DFT results

crystal & space group & system & functional & result \\
\hline
Sr4Nb2O9 & P63/m & holes & HSE06 + SOC & Seebeck coefficient at 600 K (doping 1e+18 per cm³) 793 μV/K; Seebeck coefficient at 600 K (doping 1e+19 per cm³) 595 μV/K; Seebeck coefficient at 600 K (doping 1e+20 per cm³) 396 μV/K; Seebeck coefficient at 600 K (doping 1e+21 per cm³) 196 μV/K \\
Pd$_3$P$_2$Se$_6$S$_2$ & P$\bar{3}$m1 & - & r2SCAN+rVV10 & rms displacement at 298 K (Pd, c) 0.123 Å; rms displacement at 298 K (Pd, perpendicular to c) 0.120 Å; rms displacement at 298 K (P, c) 0.111 Å; rms displacement at 298 K (P, perpendicular to c) 0.130 Å; rms displacement at 298 K (Se, c) 0.135 Å; rms displacement at 298 K (Se, perpendicular to c) 0.124 Å \\
Rb$_2$SiAs$_2$ & Ibam & T/K = 600 & r2SCAN+rVV10 & median free path (heat carriers) 8.3 nm; median speed (heat carriers) 2.1 km/s; median lifetime (heat carriers) 3.7 ps \\
Ba$_2$InSbS$_5$ & Cmc2$_1$ & - & r2SCAN + SOC & undoped conductivity over relaxation time (900 K) 0.0011 ×10¹⁸ per Ω m s \\
BaZnTe2O7 & No. 40 & holes in the valence band & r2SCAN + SOC & Seebeck coefficient at 600 K (doping 1e+18 per cm³) 721 μV/K; Seebeck coefficient at 600 K (doping 1e+19 per cm³) 523 μV/K; Seebeck coefficient at 600 K (doping 1e+20 per cm³) 326 μV/K; Seebeck coefficient at 600 K (doping 1e+21 per cm³) 136 μV/K \\
ErAgS2 & I41md & - & r2SCAN + SOC & undoped Seebeck coefficient with scattering by density of states (900 K) -682 μV/K \\
La$_2$NiPtP$_2$ & P$\bar{6}$m2 & - & DFT-r2SCAN & electron phonon coupling lambda 0.29; three lowest branches share of lambda 26 %; superconducting temperature 0.00 K; superconducting temperature anisotropic 0.00 K; Sommerfeld coefficient with phonon enhancement 5.6 mJ/(K² mol of formula units); states of both spins at Fermi level 0.30 per eV per atom \\
MnSnO$_4$ & Cmmm & - & r2SCAN+U and PBEsol+U & static permittivity 17 \\